Relaxed structures from a DFT study of Ti on In's site at the P core of the 90° Shockley partial in InP (F-43m)

They can include metastable forms and reference structures, such as a clean host or a free molecule. Learned potentials proposed many of the starting structures, and made any amorphous part.

The defect in the dipole's cell (In287P288Ti, net moment 1 μB), relaxed in r2SCAN:
576
Lattice="20.4103 -20.5032 0.021 22.9027 20.5032 -0.0398 0 0 16.707" pbc="T T T"
P 11.418 -10.665 0.021
P 21.139 -7.261 0.002
P 28.299 -7.27 -0.001
In 8.951 -6.366 0.016
In 23.548 -6.398 0
In 30.697 -6.438 0.023
P 30.763 -3.87 0.008
P 37.678 -3.918 0.008
P 8.851 -3.812 0.015
P 23.699 -3.836 -0.005
In 3.961 -2.98 0.007
In 18.933 -2.983 -0.004
In 1.101 0.426 0.004
In 8.184 0.405 0.035
P 36.872 2.948 -0.001
P 22.075 2.992 -0.012
In 17.378 3.902 -0.007
In 24.491 3.867 -0.014
P 17.442 6.446 0.003
P 24.602 6.422 -0.008
P 31.89 6.355 0.037
In 19.832 7.284 -0.006
In 27.023 7.265 -0.001
In 34.311 7.256 -0.008
P 12.646 9.79 -0.014
P 19.84 9.836 0.002
P 27.055 9.826 -0.006
In 15.039 10.627 0.029
In 22.236 10.695 -0.01
In 29.475 10.681 0.008
P 29.441 13.244 -0.014
P 22.18 13.253 -0.015
In 17.384 14.034 -0.001
In 24.586 14.105 -0.021
In 19.627 17.498 -0.027
P 3.526 -0.442 0.067
In 31.875 3.776 0.116
P 15.001 13.177 0.085
In 14.548 0.594 0.195
In 33.152 -3.072 0.288
P 33.831 -0.573 0.951
In 12.057 0.595 1.461
P 35.927 -0.602 1.767
P 12.755 -3.718 1.928
In 12.674 -6.296 2.03
P 30.24 -0.521 1.997
In 25.402 0.446 1.986
In 40.838 0.45 2.042
P 11.426 3.038 2.012
In 6.754 3.894 2.031
In 13.788 3.941 2.046
In 9.064 7.279 2.028
P 22.831 20.058 2.048
P 17.621 -17.504 2.091
In 20.034 -16.647 2.096
P 19.913 -14.093 2.093
P 27.081 -14.062 2.066
In 15.037 -13.26 2.098
In 22.32 -13.241 2.091
P 15.039 -10.682 2.093
P 22.286 -10.683 2.087
P 29.446 -10.682 2.076
In 31.856 -9.901 2.088
In 10.217 -9.763 2.116
In 17.466 -9.82 2.095
In 24.686 -9.822 2.088
P 31.84 -7.361 2.094
P 17.52 -7.254 2.099
P 24.723 -7.265 2.085
P 10.232 -7.177 2.103
In 19.946 -6.401 2.092
In 27.123 -6.424 2.084
P 27.232 -3.864 2.075
P 5.22 -3.817 2.107
P 20.104 -3.841 2.096
In 36.486 -3.116 2.101
In 22.528 -2.965 2.079
In 29.624 -3.036 2.102
In 7.644 -2.915 2.141
In 15.282 -2.926 2.058
P 15.911 -0.44 2.116
P 22.96 -0.425 2.056
In 4.779 0.429 2.132
In 18.284 0.427 2.106
P 4.39 2.976 2.071
P 18.509 2.984 2.081
P 25.715 2.994 2.059
In 35.536 3.737 2.081
In 28.17 3.82 2.064
In 20.901 3.856 2.081
P 35.515 6.328 2.067
P 21.006 6.413 2.084
P 28.248 6.388 2.08
P 13.841 6.476 2.08
In 30.683 7.229 2.131
In 16.245 7.265 2.092
In 23.406 7.281 2.083
P 16.243 9.812 2.114
P 23.437 9.841 2.081
P 30.71 9.812 2.096
In 18.633 10.665 2.092
In 25.848 10.698 2.081
P 18.581 13.218 2.093
P 25.811 13.259 2.072
In 20.967 14.088 2.076
In 28.228 14.125 2.077
P 20.83 16.644 2.059
In 23.219 17.512 2.05
In 34.219 -6.538 2.217
P 33.068 2.785 2.207
P 7.233 -0.377 2.253
P 34.149 -3.998 2.396
Ti 32.386 0.438 2.711
P 12.321 -0.418 3.854
In 28.905 0.407 4.02
In 37.072 0.437 3.998
In 11.646 -2.883 4.087
P 26.498 -0.439 4.104
P 39.552 -0.433 4.059
P 14.925 2.973 4.119
P 36.846 2.98 4.148
P 7.875 3.104 4.141
In 39.288 3.843 4.132
In 10.266 3.937 4.111
P 10.256 6.48 4.118
P 24.433 16.649 4.143
In 19.626 17.53 4.133
P 21.226 -17.519 4.182
In 23.627 -16.661 4.184
P 16.278 -14.101 4.181
P 23.506 -14.107 4.179
In 25.902 -13.251 4.172
In 18.699 -13.245 4.18
P 11.421 -10.682 4.195
P 18.679 -10.685 4.177
P 25.855 -10.698 4.174
In 28.251 -9.871 4.169
In 13.835 -9.766 4.172
In 21.093 -9.829 4.176
P 21.143 -7.27 4.174
P 28.251 -7.328 4.175
P 13.861 -7.182 4.151
In 30.663 -6.586 4.189
In 16.313 -6.363 4.182
In 23.548 -6.4 4.171
In 9.031 -6.237 4.194
P 30.646 -4.061 4.174
P 37.689 -3.894 4.195
P 16.434 -3.8 4.189
P 23.695 -3.843 4.164
P 9.065 -3.631 4.199
In 3.935 -2.991 4.185
In 18.902 -2.963 4.177
In 26.1 -2.982 4.158
P 3.532 -0.448 4.175
P 19.37 -0.431 4.233
In 1.128 0.433 4.152
In 14.718 0.401 4.193
In 21.801 0.438 4.174
P 29.371 2.936 4.17
P 22.092 2.99 4.163
In 17.313 3.832 4.161
In 24.509 3.858 4.151
P 31.896 6.307 4.226
P 17.408 6.392 4.179
P 24.619 6.42 4.163
In 34.314 7.234 4.163
In 12.653 7.288 4.168
In 19.803 7.251 4.171
In 27.038 7.278 4.164
P 12.64 9.828 4.173
P 19.826 9.808 4.175
P 27.082 9.847 4.164
In 15.047 10.619 4.21
In 22.221 10.678 4.17
In 29.505 10.728 4.174
P 22.171 13.236 4.163
P 29.51 13.31 4.159
In 17.387 14.052 4.184
In 24.574 14.093 4.157
In 31.877 3.715 4.304
P 15.02 13.16 4.261
In 8.358 0.585 4.382
In 32.923 -3.074 4.46
P 32.224 -0.575 5.058
In 10.845 0.587 5.652
P 30.174 -0.626 5.977
P 36.129 -0.5 6.146
In 29.59 -3.124 6.25
In 40.811 0.434 6.151
In 25.391 0.455 6.225
P 11.431 3.036 6.175
P 25.701 3.001 6.246
In 20.892 3.842 6.247
In 28.141 3.844 6.237
In 13.822 3.856 6.222
P 13.835 6.414 6.237
In 9.066 7.275 6.22
In 23.405 7.267 6.25
P 25.801 13.241 6.243
In 20.967 14.096 6.248
In 28.217 14.103 6.24
P 20.825 16.655 6.224
In 23.215 17.523 6.227
P 22.841 20.073 6.195
P 17.598 -17.516 6.264
In 20.018 -16.661 6.268
P 19.902 -14.103 6.271
P 27.081 -14.067 6.274
In 22.312 -13.251 6.269
In 15.073 -13.22 6.27
P 15.054 -10.654 6.257
P 22.278 -10.692 6.267
P 29.449 -10.681 6.26
In 31.853 -9.878 6.288
In 10.218 -9.768 6.28
In 17.481 -9.812 6.264
In 24.677 -9.829 6.259
P 17.532 -7.253 6.256
P 24.708 -7.275 6.262
P 31.843 -7.337 6.3
P 10.231 -7.181 6.278
In 19.956 -6.402 6.26
In 27.109 -6.447 6.264
In 12.672 -6.299 6.263
P 27.195 -3.893 6.261
P 5.199 -3.847 6.263
P 20.111 -3.846 6.253
P 12.743 -3.715 6.269
In 22.534 -2.974 6.254
In 36.502 -3.048 6.275
In 7.611 -2.922 6.264
In 15.25 -2.911 6.3
P 6.989 -0.434 6.316
P 22.978 -0.437 6.252
In 4.62 0.423 6.298
In 18.126 0.433 6.306
P 4.38 2.981 6.258
P 18.487 2.979 6.254
In 35.638 3.842 6.283
In 6.755 3.885 6.257
P 21.001 6.403 6.257
P 28.241 6.405 6.255
P 35.558 6.403 6.256
In 16.229 7.247 6.269
In 30.677 7.241 6.291
P 16.239 9.798 6.295
P 23.433 9.828 6.255
P 30.708 9.821 6.262
In 18.631 10.651 6.263
In 25.845 10.681 6.251
P 18.587 13.204 6.262
In 34.228 -6.511 6.358
P 15.665 -0.374 6.416
P 33.224 2.927 6.434
P 34.174 -3.962 6.463
In 33.836 0.439 6.799
P 10.573 -0.436 8.029
In 29.123 0.431 8.201
In 37.356 0.407 8.18
In 25.894 -13.204 8.346
P 25.871 -10.654 8.349
In 28.275 -9.823 8.345
P 13.895 -7.228 8.328
In 16.336 -6.393 8.349
P 16.488 -3.84 8.344
P 23.695 -3.837 8.348
In 18.933 -2.983 8.348
In 26.101 -2.961 8.342
In 11.27 -2.903 8.26
P 19.376 -0.45 8.34
P 39.74 -0.452 8.287
P 26.641 -0.433 8.261
In 21.783 0.441 8.32
P 7.932 2.98 8.323
P 22.079 2.99 8.339
P 29.394 2.972 8.312
P 15.004 3.107 8.334
In 10.293 3.892 8.274
In 17.379 3.902 8.347
In 24.496 3.862 8.334
In 39.292 3.856 8.328
P 10.254 6.44 8.3
P 24.605 6.418 8.343
In 12.655 7.247 8.325
In 19.833 7.284 8.347
In 27.026 7.261 8.347
In 34.309 7.253 8.347
P 12.647 9.79 8.338
P 27.056 9.823 8.344
In 22.236 10.694 8.343
P 29.442 13.24 8.336
P 22.179 13.252 8.338
In 17.387 14.027 8.349
In 24.585 14.104 8.332
P 24.449 16.661 8.315
In 19.632 17.495 8.323
P 21.215 -17.522 8.359
In 23.613 -16.66 8.362
P 16.28 -14.089 8.363
P 23.51 -14.1 8.357
In 18.702 -13.236 8.361
P 11.418 -10.667 8.375
P 18.675 -10.675 8.358
In 13.844 -9.797 8.352
In 21.091 -9.823 8.355
P 21.137 -7.262 8.355
P 28.3 -7.267 8.354
In 8.951 -6.367 8.368
In 23.546 -6.399 8.352
In 30.7 -6.437 8.378
P 30.781 -3.872 8.37
P 37.686 -3.928 8.352
P 8.851 -3.812 8.368
In 3.96 -2.98 8.36
P 3.527 -0.443 8.42
In 1.102 0.426 8.359
In 8.183 0.405 8.389
P 36.879 2.939 8.351
P 17.442 6.447 8.356
P 31.888 6.355 8.389
P 19.84 9.836 8.355
In 15.038 10.633 8.38
In 29.478 10.675 8.353
P 14.998 13.184 8.432
In 14.55 0.594 8.549
In 31.868 3.776 8.464
In 33.181 -3.089 8.636
P 33.92 -0.619 9.248
In 12.058 0.595 9.815
P 35.99 -0.627 10.099
P 12.756 -3.717 10.281
In 25.388 0.447 10.343
P 17.622 -17.506 10.446
P 19.912 -14.095 10.447
P 27.081 -14.063 10.419
In 22.319 -13.242 10.444
P 15.037 -10.685 10.447
P 22.285 -10.685 10.441
P 29.446 -10.683 10.429
In 31.857 -9.904 10.441
In 17.464 -9.822 10.448
In 24.684 -9.823 10.441
P 31.843 -7.366 10.447
P 24.719 -7.267 10.439
In 19.944 -6.403 10.445
In 27.118 -6.424 10.438
In 12.674 -6.295 10.383
P 27.225 -3.865 10.428
P 20.1 -3.842 10.449
In 22.523 -2.967 10.431
In 29.62 -3.041 10.45
In 15.284 -2.925 10.411
P 30.046 -0.5 10.367
P 22.95 -0.427 10.41
In 40.84 0.448 10.401
P 4.389 2.975 10.425
P 11.427 3.038 10.365
P 18.512 2.984 10.434
P 25.712 2.993 10.414
In 35.543 3.723 10.436
In 28.166 3.825 10.425
In 6.754 3.893 10.385
In 13.788 3.942 10.399
In 20.904 3.854 10.433
P 35.508 6.32 10.423
P 21.008 6.412 10.437
P 28.246 6.392 10.433
P 13.841 6.476 10.434
In 9.064 7.277 10.382
In 16.244 7.267 10.444
In 23.409 7.279 10.435
P 23.437 9.839 10.434
P 30.709 9.82 10.447
In 18.633 10.664 10.446
In 25.849 10.695 10.433
P 18.58 13.217 10.448
P 25.81 13.257 10.424
In 20.966 14.087 10.43
In 28.228 14.123 10.428
P 20.83 16.643 10.414
In 23.219 17.51 10.404
P 22.833 20.056 10.404
In 20.034 -16.649 10.45
In 15.031 -13.264 10.452
In 10.217 -9.761 10.469
P 17.518 -7.256 10.452
P 10.232 -7.175 10.455
P 5.219 -3.819 10.459
In 36.508 -3.139 10.456
In 7.643 -2.915 10.494
P 15.914 -0.439 10.469
In 4.777 0.428 10.486
In 18.289 0.426 10.458
In 30.679 7.239 10.481
P 16.241 9.815 10.466
In 34.222 -6.543 10.573
P 7.232 -0.378 10.607
P 33.034 2.883 10.605
P 34.162 -4.005 10.758
In 32.348 0.417 11
P 12.323 -0.418 12.207
In 11.646 -2.883 12.44
P 39.549 -0.437 12.416
In 28.83 0.428 12.398
In 37.068 0.428 12.357
P 21.225 -17.52 12.537
In 23.626 -16.663 12.538
P 16.276 -14.104 12.534
P 23.505 -14.108 12.533
In 25.9 -13.254 12.525
In 18.697 -13.247 12.533
P 11.422 -10.677 12.548
P 18.676 -10.687 12.531
P 25.852 -10.701 12.527
In 28.249 -9.876 12.522
In 13.835 -9.764 12.526
In 21.09 -9.831 12.529
P 21.139 -7.272 12.527
P 28.246 -7.334 12.527
P 13.862 -7.18 12.505
In 30.658 -6.598 12.54
In 16.313 -6.362 12.536
In 23.543 -6.403 12.524
In 9.031 -6.235 12.547
P 30.639 -4.074 12.519
P 16.434 -3.799 12.543
P 23.685 -3.847 12.519
In 3.935 -2.992 12.539
In 18.902 -2.963 12.532
In 26.088 -2.986 12.513
P 3.53 -0.45 12.531
P 26.447 -0.44 12.482
In 1.125 0.431 12.511
In 14.72 0.401 12.545
In 21.802 0.437 12.533
P 29.358 2.947 12.537
P 14.925 2.974 12.472
P 22.092 2.989 12.518
P 36.847 2.972 12.505
P 7.875 3.103 12.495
In 17.314 3.832 12.513
In 39.287 3.839 12.487
In 10.266 3.937 12.464
In 24.509 3.856 12.507
P 17.409 6.392 12.53
P 24.619 6.419 12.517
P 10.256 6.479 12.472
In 34.311 7.239 12.517
In 12.653 7.286 12.522
In 19.804 7.251 12.524
In 27.039 7.279 12.52
P 12.64 9.827 12.528
P 19.826 9.808 12.53
P 27.082 9.848 12.518
In 22.222 10.678 12.523
In 29.504 10.731 12.527
P 22.171 13.236 12.518
P 29.51 13.313 12.512
In 17.388 14.047 12.543
In 24.574 14.092 12.511
P 24.432 16.648 12.498
In 19.629 17.527 12.49
P 37.693 -3.9 12.561
P 9.066 -3.629 12.552
P 19.371 -0.432 12.588
P 31.882 6.351 12.594
In 15.047 10.617 12.565
P 15.02 13.158 12.62
In 8.358 0.584 12.735
In 31.849 3.772 12.687
In 32.923 -3.126 12.835
P 32.248 -0.639 13.474
In 10.846 0.587 14.005
P 30.175 -0.635 14.306
P 36.102 -0.497 14.507
In 40.797 0.431 14.513
P 11.432 3.036 14.528
P 17.595 -17.517 14.62
In 20.016 -16.663 14.623
P 19.901 -14.105 14.624
P 27.081 -14.068 14.627
In 22.31 -13.253 14.622
In 15.072 -13.22 14.622
P 15.053 -10.654 14.61
P 22.276 -10.694 14.621
P 29.449 -10.683 14.613
In 31.852 -9.88 14.642
In 10.219 -9.764 14.634
In 17.481 -9.812 14.617
In 24.674 -9.832 14.612
P 17.531 -7.253 14.61
P 24.704 -7.278 14.615
P 10.232 -7.178 14.632
In 27.105 -6.453 14.616
In 19.955 -6.402 14.615
In 12.672 -6.297 14.617
P 27.185 -3.899 14.612
P 5.2 -3.847 14.617
P 20.109 -3.846 14.608
P 12.743 -3.713 14.623
In 29.577 -3.129 14.587
In 22.532 -2.974 14.612
In 36.497 -3.044 14.634
In 7.612 -2.922 14.618
P 22.97 -0.437 14.619
In 25.38 0.459 14.608
P 4.38 2.98 14.612
P 18.486 2.98 14.607
P 25.696 3.004 14.608
In 20.892 3.842 14.601
In 28.136 3.849 14.603
In 35.634 3.844 14.634
In 6.756 3.884 14.611
In 13.822 3.856 14.575
P 13.835 6.413 14.591
P 21.001 6.403 14.61
P 28.237 6.41 14.617
P 35.557 6.404 14.607
In 16.23 7.245 14.622
In 9.066 7.273 14.573
In 23.404 7.268 14.603
P 16.24 9.796 14.649
P 23.434 9.828 14.608
P 30.704 9.837 14.624
In 18.632 10.652 14.619
In 25.845 10.682 14.605
P 18.586 13.205 14.622
P 25.802 13.242 14.597
In 20.967 14.096 14.603
In 28.217 14.103 14.594
P 20.824 16.656 14.583
In 23.215 17.523 14.583
P 22.832 20.072 14.553
P 31.841 -7.338 14.653
In 34.229 -6.521 14.723
In 15.251 -2.91 14.653
P 6.989 -0.434 14.669
In 4.62 0.422 14.652
In 18.125 0.433 14.66
In 30.666 7.263 14.659
P 34.177 -3.973 14.844
P 15.664 -0.374 14.769
P 33.219 2.934 14.785
In 33.815 0.452 15.189
P 10.573 -0.436 16.382
In 11.27 -2.903 16.614
P 39.713 -0.451 16.647
P 26.674 -0.435 16.621
In 29.174 0.415 16.581
In 37.32 0.41 16.55
In 10.293 3.892 16.628
P 21.215 -17.522 16.712
In 23.614 -16.66 16.716
P 16.281 -14.088 16.715
P 23.509 -14.1 16.71
In 18.703 -13.236 16.714
In 25.893 -13.205 16.7
P 18.676 -10.675 16.711
P 25.87 -10.655 16.702
In 13.845 -9.796 16.705
In 21.091 -9.822 16.709
In 28.275 -9.825 16.698
P 13.896 -7.227 16.681
In 16.336 -6.393 16.703
P 16.488 -3.839 16.698
In 26.106 -2.96 16.697
P 19.371 -0.45 16.697
In 21.776 0.442 16.683
P 7.932 2.98 16.677
P 29.403 2.964 16.667
P 15.003 3.107 16.687
In 39.289 3.857 16.681
P 10.254 6.44 16.654
In 12.655 7.247 16.678
P 24.45 16.661 16.669
